Simulation summary

hybrid DFT (HSE06) run on hexagonal La2O3 in P-3m1, Ge on La's site next to a vacancy of La, charge -1, spin 1/2, about C1 symmetry, nucleus: O with 1 Ge at 1.76 Å and 3 La at 2.56 to 2.95 Å, 2.66 Å from the atom with the most spin (remark: this charge is never the stable one) finished: isotropic part of the ¹⁷O hyperfine tensor = -17.9 MHz, anisotropic ¹⁷O hyperfine coupling constant b (A∥ = a + 2b) = -14.0 MHz, ¹⁷O quadrupole coupling constant = -5.70 MHz, η_EFG = 0.39, N↑ − N↓ in the atom's Voronoi cell = 0.080 electrons, s-projected spin magnetization within the atom's PAW sphere = 0.003 electrons
rev-vdW-DF2 run on a single Hf adatom on TiN(111), with a full layer of NH in the places of the next N (remark: the same calculation in r2SCAN+rVV10 missed its lab check on metal adatoms; the adatom is metastable, as it's lower once it enters or rearranges the surface; it has partly or wholly broken a bond of the surface; an idealized termination) finished: E_b of the adatom relative to the free atom (negative = bound) = -7.423 eV
DFT-PBEsol run on W in Im-3m, step along [01-1] (that of faces tilted towards (111)) on the (211) surface, unreconstructed, one layer high, from the vicinal (855) surface with terraces 11.8 Å wide, for the W atom with 10 neighbours within 3.28 Å finished: z − z_bulk (z along the outward normal of the vicinal surface) = -0.06 Å, mean bond strain with respect to the bulk crystal = -1.5 %, occupied d-band center relative to the Fermi level = -2.57 eV
harmonic transition-state theory on r2SCAN+rVV10//rev-vdW-DF2 run on the reaction Al(CH3CH(CH2)CH3)* + H* → Al* + CH3CH(CH3)CH3* on Al/Ru-terminated RuAl(110) (remark: the same calculation in rev-vdW-DF2 missed its lab check on barriers; the slab's lower magnetic state isn't used) finished: log₁₀(k_1/s⁻¹), forward step, per site with θ = 1 for each adsorbed reactant, T = 200 °C = -6.2, log₁₀(k_1/s⁻¹), forward step, per site with θ = 1 for each adsorbed reactant, T = 300 °C = -2.8, log₁₀(k_1/s⁻¹), forward step, per site with θ = 1 for each adsorbed reactant, T = 400 °C = -0.5, log10 k_b (s⁻¹ per site, unit coverages) at 300 °C = 1.3
optB88-vdW//rev-vdW-DF2 run on the reaction Rh(MeCp)(chd)* + O* → Rh(cyclo[C(CH2)CHCHCHCH])(chd)* + OH* on Rh(111) precovered with 7.6 O per nm², 1.57 nm² cell, chd: 1,3-cyclohexadiene (remark: the same calculation in rev-vdW-DF2 missed its lab check on clean surfaces' barriers; includes a transfer of charge that depends on the cell, and is probably overstated; the layer has a lower arrangement that the search missed; the layer rearranges into a higher form than its reference, and a lower one may exist; the search may have missed a lower arrangement of the layer) finished: activation energy relative to the separately adsorbed reactants = 1.15 eV
transition-state theory on PBEsol with r2SCAN+rVV10's prefactor run on Pd/H/Si(100)-(2×1) (single Pd adatom, one H per dimer atom) (remark: the same calculation in r2SCAN+rVV10 missed its lab check on barriers; the adatom is metastable, as it's lower once it enters or rearranges the surface) finished: hopping rate per path in the easiest direction at 25 °C = 2600 s⁻¹, hopping rate per path in the easiest direction at 100 °C = 180000 s⁻¹, hopping rate per path in the easiest direction at 250 °C = 2.2e+07 s⁻¹, hopping rate per path in the easiest direction at 400 °C = 3.2e+08 s⁻¹
PBEsol on HSE06 geometries run on zinc-blende Si0.5Ge0.5, Zn_Si center, an ordered alloy, charge 0, spin 1, about C3v symmetry, nucleus: Si with 4 Ge at 2.40 Å, 6.04 Å from the atom with the most spin, mean of 6 alike (remark: probably depends on the cell's size) finished: N↑ − N↓ in the atom's Voronoi cell = 0.014 electrons
optB88-vdW on rev-vdW-DF2 geometries run on bare tetragonal SrTiO3(001), TiO2-ended, ordered monolayer of the thiol C10H5F17S (R-SH → RS* + H*, R = 1H,1H,2H,2H-perfluorodecyl, H* on a surface anion), molecular coverage 3.3 nm⁻², 1 per periodic cell (remark: this kind of calculation missed its lab check; such changes were mostly too negative) finished: surface-dipole contribution to the work function change on coating (vacuum-level step, no band bending) = 1.19 eV